Simulation summary

Q: What does r2SCAN give for CsLiMoO4 in #82?
A: The magnetization M is 0.00 μB/atom.